{"formula": "bare Cu(111) surface", "case": "reaction HfCp(NMe2)3 → C11H22HfN3* + H* (by C-H scission; HfCp(NMe2)3 = (cyclopentadienyl)tris(dimethylamido)hafnium) at a full inhibitor layer of hexanethiol (bound by HexSH → C6H13S* + ½ H2; 6.1 per nm²), in-plane cell area 1.48 nm²", "xc": "rev-vdW-DF2//r2SCAN+rVV10", "remark": "not checked against measurements; a surface atom is drawn up, over an unknown barrier; from a constrained structure, not a true saddle; its electronic state is in doubt", "apparent barrier (transition state vs. separated reactants) [eV]": 4.33, "activation energy E_a referenced to the adsorbed state [eV]": 4.75, "ΔE_TS = E_TS(with inhibitor) − E_TS(without inhibitor), best site on each surface [eV]": 4.67}
{"formula": "2H-MoS2", "case": "phosphorus-hydrogen pair (P_S–H_i), 2H polytype, at the measured lattice, charge 0, C3v symmetry, local vibrational mode: the highest of 2, mainly a stretch of P-H", "xc": "r²SCAN", "anharmonic fundamental wavenumber without mode coupling [cm-1]": 2389, "first overtone ν_02 (anharmonic) [cm-1]": 4683, "anharmonic fundamental frequency with H replaced by D [cm-1]": 1735, "ν(H)/ν(D) (anharmonic)": 1.377, "relative anharmonic shift from the harmonic wavenumber [%]": -3.8}
{"formula": "wurtzite AlN co-doped with Ca (16.7% of cation sites) and Ti (16.7% of cation sites)", "case": "(0001) epitaxial film, +1% biaxial strain, alloy modeled by one Al32Ca8Ti8N48 SQS", "xc": "r2SCAN+rVV10", "average effective coordination number of Al": 3.9, "mean bond length at Al sites [angstrom]": 1.910, "average effective coordination number of Ca": 4.1, "mean bond length at Ca sites [angstrom]": 2.285, "average effective coordination number of Ti": 3.8, "mean bond length at Ti sites [angstrom]": 1.930}
{"formula": "PtAl", "sg": "P213", "case": "free-standing 0.75 nm diameter [111] nanowire, 26 atoms per repeat, as Al13Pt13", "xc": "PBEsol on rescaled r2SCAN geometries", "remark": "this method missed its lab check on elements' work functions; partly reconstructed from the ideal cut", "Φ [eV]": 4.51}
{"formula": "trimethylsilylated α-cristobalite SiO2(101) (2.4 OSiMe3/nm², 2.4 OH/nm²)", "case": "C atom (in a molecule with no bond to the surface; bonded to 3 H and O) of intact adsorbed MeOH, at a coverage of 0.61/nm²", "xc": "r2SCAN ΔSCF on r2SCAN+rVV10 geometries", "remark": "its lab check passed, but had no case like this; one of several forms of this termination", "C 1s XPS peak position on a binding-energy scale zeroed at the adsorbate-free surface's vacuum level and calibrated with one measured line [eV]": 291.25}
{"formula": "single W adatom on Ge(100)-(2×1):H (1 H per Ge dimer atom)", "case": "any adsorbate–surface reaction included", "xc": "HSE06+D3(BJ)//r2SCAN+rVV10", "remark": "the same calculation in r2SCAN+rVV10 missed its lab check; it reacts with the surface, and a lower structure may well be missing", "adatom adsorption energy vs. free atom, sign chosen so that positive means bound [eV]": 4.12}
{"formula": "monoclinic Hf1 O4 Zr1", "sg": "Pc, No. 7", "case": "vacancy-vacancy pair (V_O–V_Zr), polar orthorhombic phase, Hf and Zr in alternate (001) planes, charge -3, spin 1/2, on the O site with 1 Hf and 2 Zr at a mean 2.11 Å, about C1 symmetry, nucleus: O with 2 Hf at 2.13 to 2.22 Å and 2 Zr at 2.13 to 2.33 Å, 2.13 Å from the atom with the most spin", "xc": "HSE", "¹⁷O principal hyperfine coupling constant (smallest in magnitude) [MHz]": -10.2, "¹⁷O A-tensor eigenvalue of intermediate magnitude [MHz]": -10.5, "¹⁷O HFC principal value A_ii (greatest in magnitude) [MHz]": -27.1, "core contribution to the ¹⁷O Fermi contact term [MHz]": 3.34}
{"formula": "clean β-Si3N4(0001) surface", "case": "band of the C-C stretch of CH3 bonded to C (mixed with the rock of CH3 bonded to C; N-C stretch of CH3 bonded to N; the higher in wavenumber of 2 such; one mode per cell) at the reacting site after the step Hf(NEtMe)4 → Hf(NEtMe)3* + NEtMe*, 1.5 nm² per periodic cell", "xc": "rev-vdW-DF2", "remark": "not checked against measurements; the product may have lower forms", "IR intensity per cell from the dynamic dipole normal to the surface [km/mol]": 1.1}
{"formula": "(010) surface of NiSi (indexed in Pnma with b as the shortest axis), initially clean, following adsorption of 3.5 fluorine atoms per nm²", "case": "removal of one surface atom as NiF2(g), 1.13 nm² slab cell", "xc": "rev-vdW-DF2//r2SCAN+rVV10", "remark": "not checked against measurements; an upper bound; the starting surface has a lower form", "energy of removal at the most favourable site found, using surface ligands where any are needed [eV]": 6.82}
{"formula": "monoclinic (P21/c) HfO2 with Se on 6.25% of the anion sites", "case": "supercell of Hf32O60Se4, σ_ij = 0 for all components", "xc": "r2SCAN+rVV10", "beta angle of the monoclinic unit cell [deg]": 97.9, "volume per cation [Å³]": 35.94}
{"formula": "B3 AlAs", "case": "antimony atom occupying an arsenic lattice site, charge-neutral", "xc": "HSE06 (partly with r2SCAN force constants) + T-matrix and Boltzmann transport", "remark": "the same calculation in r2SCAN missed its lab check", "phonon thermal conductivity at 300 K and a defect density of 1 × 10¹⁷ cm⁻³ [W/m·K]": 99.9, "κ_L at 300 K with 1 × 10¹⁸ defects/cm³ [W/m·K]": 98.5, "phononic thermal conductivity at 300 K with 1 × 10¹⁹ defects per cubic centimetre [W/m·K]": 87.5, "κ_ph (T = 300 K, N_def = 1 × 10²⁰ cm⁻³) [W/m·K]": 51.9, "phonon heat conductivity for 1 × 10²¹ defects per cubic centimeter at 300 K [W/m·K]": 21.2}
{"formula": "B2 ScAg", "case": "geometry optimized at the r²SCAN level", "xc": "r2SCAN+SOC + Boltzmann transport with a constant relaxation time", "remark": "the same calculation in r2SCAN missed its lab check on Hall coefficients for a constant mean free path", "295 K ordinary Hall coeff. (low field, − for electrons, + for holes) [×10⁻¹⁰ m³/C]": 0.445}
{"formula": "amorphous In-Ga-Zn-O (In:Ga:Zn = 1:3:2)", "case": "O atom (neighbours Ga at 1.81 Å (which has 4 O), In at 2.11 Å (5 O), In at 2.34 Å (5 O); 2.06 Å from the defect) at an O vacancy (charge +2; the missing O was bonded to 1 In, 1 Ga and 1 Zn; nearest metals Zn at 1.7 Å, Ga at 2.0 Å, In at 2.3 Å, Ga at 2.6 Å and Ga at 2.8 Å), broadening = 1 eV, energy calibrated to expt. ZnO peak", "xc": "LAK with a full core hole on r2SCAN geometries", "remark": "not checked against measurements; a learned potential made the glass", "X-ray absorption cross-section σ at O K-edge peak 1 of 3 [Mb]": 1.07, "maximum cross-section σ_max of O K-edge absorption peak 2 of 3 [Mb]": 0.76, "O K-edge XAS peak height (absolute cross section, 3rd of 3 peaks) [Mb]": 0.37}
{"formula": "3-layer stack of α-In2Se3 (fourfold side down) in AbBcA BaAcB AbBcA stacking", "case": "registry given bottom first, anions in caps", "xc": "rev-vdW-DF2 with spin-orbit coupling", "remark": "not checked against measurements; rough, as the gap is nearly or fully closed", "valence band maximum at 0.30 of the way from Γ to M relative to the upper vacuum level [eV]": -6.459, "layer 1 character of the valence-band maximum (bottom layer = 1) [%]": 0.00, "layer 2 character of the valence-band maximum (bottom layer = 1) [%]": 0.00, "layer 3 character of the valence-band maximum (bottom layer = 1) [%]": 100, "E_C − E_vac,top at 0.15 of the Γ→K path [eV]": -6.519, "fraction of the CBM probability density in layer 1 from the bottom [%]": 29}
{"formula": "amorphous In-Ga-Zn-O (In:Ga:Zn = 2:1:2)", "case": "Ga atom (bonded to 4 O at 1.82 to 1.88 Å) (the higher in coupling of 2 such), no defects, quench #1", "xc": "r²SCAN", "remark": "such values missed their lab check; a learned potential made the glass", "C_Q(⁷¹Ga) [MHz]": -11.6, "asymmetry parameter of the nuclear quadrupole interaction": 0.27}
{"formula": "Lu-substituted wurtzite GaN (33.3% cation-site substitution)", "case": "(0001) epitaxial film, -1% biaxial strain, alloy modeled by one Ga32Lu16N48 SQS", "xc": "GGA-PBEsol", "remark": "not checked against measurements", "stiffened longitudinal acoustic velocity along c [km/s]": 5.66}